DFT results

monoclinic HfSnS4 (C2/m), neutral S self-interstitial (S_{i}), 36-atom cell, chemical potentials of the pure elements by HSE06+D3(BJ) (remark: doubtful: it includes the strain energy of another functional's geometry) → formation energy 0.42 eV
ZrTiSn (I4/mmm), (100) surface, 7.9 Å film by PBEsol (remark: doubtful) → net magnetic moment 0.30 μB/atom
tetragonal Sc4InGa2N7 (I4mm), O incorporated on the N sublattice (O_{N}) (site 5 of 7), 7.14% O doping by HSE06 → calculated widest gap near the Fermi level 1.060 eV, calculated gap between filled and empty levels 0.000 eV
Cd2Zn3Te5 (R3m), neutral Zn-on-Te antisite (site 4 of 5), 40-atom cell, from the pure elements by OFR2 (remark: doubtful: it includes the strain energy of another functional's geometry) → formation energy 3.33 eV
Hf3RhCo2Al3, (10-10)-cut slab, thickness t ≈ 12 Å (ordered-cell indices) by HISS → calculated band gap 0.00 eV
TiV2Se6, two-dimensional structure by HSE06 → largest spin moment on one atom 1.521 μB
rhombohedral Cs5AuAs2 (R-3m), (11-20)-oriented surface, 6.1 Å slab by HSE06 → surface energy 0.14 J/m2
hexagonal FrSnAs (P63mc), (10-10)-oriented surface, 11.0 Å slab by r²SCAN → surface energy 0.43 J/m2
Cs2HOCl (P21/m) by revTPSS → mean electron effective mass 0.42 m_e
Mn5Fe2Ni3 (Cmmm), (110) surface, 6.9 Å film by r²SCAN → calculated band gap 0.00 eV
V2MnBr6 (C2/m) by rVV10 (remark: not the ground state; without LO-TO splitting) → highest zone-center phonon frequency 234 cm-1
LaPd4Al2 (I4/mmm) by r²SCAN → formation energy -0.88 eV/atom
hexagonal Ni5Si (P-62m), (10-10)-oriented surface, 11.0 Å slab by r²SCAN → mean distance to the nearest neighbour 2.389 Å, distance between the film's outermost nuclei 9.642 Å, shortest distance between two atoms 2.348 Å
trigonal MnHfSb2 (P-3m1), (10-10)-oriented surface, 10.3 Å slab by PBEsol → net magnetic moment 0.90 μB/atom
Sc4IrCu2Al (R-3m), (10-10) surface, 4.0 Å film by r²SCAN → density of states within about 0.2 eV of the Fermi level 0.979 states/eV per atom
trigonal ordered Cd0.625Zn0.375S0.875Se0.125 (P3m1), Cl incorporated on the S sublattice (Cl_{S}) (site 5 of 7), 1/21 substitution by HSE06 (remark: doubtful) → calculated widest gap near the Fermi level 1.519 eV
monoclinic WGeAs (C2/m), (1 0 0)-oriented surface, 12.0 Å slab by r²SCAN → work function 4.92 eV
SnSi4C3Ge2 (P3m1), neutral Si-on-C antisite (next to 3 Si and 1 Sn), 30-atom cell by rev-vdW-DF2 → density of states within about 0.4 eV of the Fermi level 0.143 states/eV per atom
tetragonal Rh3Pd (P4/mmm), (1 1 0)-oriented surface, 3.8 Å slab by r²SCAN → surface energy 2.40 J/m2
monoclinic AgCu7 (P2/m), Cd incorporated on the Cu sublattice (Cd_{Cu}) (site 5 of 5), 1/28 substitution by HSE06 → density of states within about 0.4 eV of the Fermi level 0.225 states/eV per atom
triclinic CuS2C2O6F6 (P-1), two-dimensional structure, 2-layer-thick film by r2SCAN+D3(BJ) → mean distance to the nearest neighbour 1.424 Å, height between the outermost atoms 18.30 Å, mean spacing of the layers 10.38 Å
monoclinic Sc5SnTe5 (C2/m), (1 0 0)-oriented surface, 18.4 Å slab by HSE06 → calculated band gap 0.00 eV
Cu5Zn2Al (I4/mmm), (100) surface, 3.7 Å film by LDA (remark: doubtful) → density of states within about 0.2 eV of the Fermi level 0.298 states/eV per atom
cubic AuCu4In (F-43m), Ge incorporated on the In sublattice (Ge_{In}), 1/4 substitution by r²SCAN → density of states within about 0.4 eV of the Fermi level 0.344 states/eV per atom
La2AgGa10 (C2/m), In substituting for Ga (site 1 of 4), 1 in 40 by BEEF-vdW (remark: doubtful: it includes the strain energy of another functional's geometry) → substitution energy 0.42 eV
tetragonal LaNb2Al4 (I4/mmm), neutral missing La atom (v_{La}), 28-atom cell, chemical potentials of the pure elements by r²SCAN → formation energy 2.97 eV
rhombohedral Mg2Sc2Pt3 (R-3m), (10-11)-oriented surface, 11.6 Å slab by HSE06 (remark: doubtful: it includes the strain energy of another functional's geometry) → surface energy 1.47 J/m2
trigonal Mg3Y2Au4 (P-3m1), (0001)-oriented surface, 9.5 Å slab by HSE06 → calculated band gap 0.00 eV
rhombohedral Ge5Si2 (R3m), neutral missing Ge atom (v_{Ge}) (site 3 of 10), cell size N_atoms = 42 by r²SCAN (remark: doubtful: a label or description may not fit the structure that was computed) → mean outward shift of the defect site's first shell of neighbours -0.607 Å, largest shift of a host atom 2.270 Å
Co2Ni3Al2 (C2/m), (110) surface, 9.8 Å film by PBEsol → surface energy 2.58 J/m2
Au3Sb2 (Pbam) by MACE-MPA-0 (machine-learned potential) (remark: doubtful: it relaxed to a cell whose proportions differ from the given one's by over 8%) → formation energy -0.01 eV/atom
monoclinic Cu2ZnIn2Se4S (Cm) by PBEsol → bulk modulus 65 GPa